IrCp(CO) adsorbed on Si-terminated IrSi(011) (axes b < a < c) by rev-vdW-DF2 (remark: some starts fell apart, so it may be short-lived) → minimum adsorbate–surface Ir–Si distance 2.32 Å, minimum Ir(ads)-Ir(surf) bond distance 2.78 Å, minimum adsorbate–surface C–Ir distance 2.21 Å, max. Ir-C bond length (adsorbate) 2.18 Å, max. C-C bond length (adsorbate) 1.49 Å, C–O bond length in the adsorbate 1.16 Å